{"compound": "WTe2", "space_group": "Pmn21", "system": "sheet, 2 layers", "method": "PBEsol", "density of states within about 0.2 eV of the Fermi level [states/eV per atom]": 0.184}
{"compound": "NiAs-type PtSb(10-10) surface", "system": "11.0 Å thick layer", "method": "PBE", "density of states within about 0.2 eV of the Fermi level [states/eV per atom]": 0.455}
{"compound": "MoTe2", "space_group": "P21/m", "system": "sheet, 1 layer", "method": "PBE+D3(BJ)", "density of states within about 0.2 eV of the Fermi level [states/eV per atom]": 0.262}
{"compound": "scheelite-type AgO4I(001) surface", "system": "8.8 Å thick layer", "method": "PBEsol", "remark": "doubtful", "density of states within about 0.2 eV of the Fermi level [states/eV per atom]": 0.095}
{"compound": "TiW2", "space_group": "C2/m", "system": "(100) surface, 15.7 Å film", "method": "PBE", "density of states within about 0.2 eV of the Fermi level [states/eV per atom]": 1.098}
{"compound": "AgCuIn6", "space_group": "C2/m", "system": "(110) surface, 11.7 Å film", "method": "r²SCAN", "density of states within about 0.2 eV of the Fermi level [states/eV per atom]": 0.390}
{"compound": "molybdenum", "system": "(111) thin film, ≈10 Å thick, Mo → W substitution at the outermost Mo sites", "method": "r²SCAN", "density of states within about 0.2 eV of the Fermi level [states/eV per atom]": 0.626}
{"compound": "mercuric telluride", "space_group": "I-4m2, No. 119", "method": "PBE", "density of states within about 0.2 eV of the Fermi level [states/eV per atom]": 0.386, "mean Fermi velocity [10⁵ m/s]": 11.17}
{"compound": "Hf5CN4(001) surface", "space_group": "I4/m, No. 87", "system": "6.8 Å thick layer", "method": "PBE", "density of states within about 0.2 eV of the Fermi level [states/eV per atom]": 0.295}
{"compound": "rocksalt hafnium mononitride(001) surface", "system": "13.5 Å thick layer", "method": "PBEsol", "density of states within about 0.2 eV of the Fermi level [states/eV per atom]": 0.278}
{"compound": "rocksalt lanthanum monotelluride(001) surface", "space_group": "Fm-3m, No. 225", "system": "6.4 Å thick layer", "method": "PBEsol", "density of states within about 0.2 eV of the Fermi level [states/eV per atom]": 0.531}
{"compound": "simple cubic Ge", "space_group": "Pm-3m", "system": "(111) surface, 7.7 Å film", "method": "WC", "density of states within about 0.2 eV of the Fermi level [states/eV per atom]": 0.501}
{"compound": "TiMoTe4", "space_group": "C2/m", "system": "sheet, 2 layers", "method": "rev-vdW-DF2", "density of states within about 0.2 eV of the Fermi level [states/eV per atom]": 0.677}
{"compound": "Li3Al2", "space_group": "R-3m", "system": "(0001) surface, 18.8 Å film", "method": "r²SCAN", "density of states within about 0.2 eV of the Fermi level [states/eV per atom]": 0.364}
{"compound": "hafnium monocarbide", "system": "(001) thin film, ≈9 Å thick, Hf → Zr substitution at the outermost Hf sites", "method": "PBEsol", "density of states within about 0.2 eV of the Fermi level [states/eV per atom]": 0.165}
{"compound": "Sn2Ag2Sr(100) surface", "space_group": "I4/mmm, No. 139", "system": "4.6 Å thick layer", "method": "LDA", "remark": "doubtful", "density of states within about 0.2 eV of the Fermi level [states/eV per atom]": 0.718}
{"compound": "Be2Mn", "space_group": "P63/mmc", "system": "(10-10) surface, 3.6 Å film", "method": "PBEsol", "remark": "doubtful", "density of states within about 0.2 eV of the Fermi level [states/eV per atom]": 1.044}
{"compound": "WMoGe2Si2", "space_group": "C2/m", "system": "(110) surface, 9.0 Å film", "method": "PBEsol", "density of states within about 0.2 eV of the Fermi level [states/eV per atom]": 0.495}
{"compound": "MoWNb(010) surface", "space_group": "Fmm2, No. 42", "system": "4.5 Å thick layer", "method": "r²SCAN", "density of states within about 0.2 eV of the Fermi level [states/eV per atom]": 1.055}
{"compound": "ZnMg2O3", "system": "(001) thin film, ~9 Å thick ({110} of the parent cubic lattice), outermost Mg replaced by Cu", "method": "PBE", "density of states within about 0.2 eV of the Fermi level [states/eV per atom]": 0.749}
{"compound": "MoTiN2", "space_group": "P-3m1, No. 164", "method": "PBEsol", "density of states within about 0.2 eV of the Fermi level [states/eV per atom]": 0.269, "mean Fermi velocity [10⁵ m/s]": 3.673}
{"compound": "NiPtGeSi(100) surface", "space_group": "Pmn21, No. 31", "system": "5.3 Å thick layer", "method": "PBE", "density of states within about 0.2 eV of the Fermi level [states/eV per atom]": 0.444}
{"compound": "AgTh2", "space_group": "I4/mcm, No. 140", "method": "PBEsol", "density of states within about 0.2 eV of the Fermi level [states/eV per atom]": 1.238, "shear modulus (Hill average) [GPa]": 29.40, "Young's modulus (Hill average) [GPa]": 78.83, "elastic constant C11 [GPa]": 120.4, "elastic constant C12 [GPa]": 70.54, "elastic constant C13 [GPa]": 60.93}
{"compound": "Ti2SiGe", "space_group": "C2/m", "method": "WC", "density of states within about 0.2 eV of the Fermi level [states/eV per atom]": 0.520}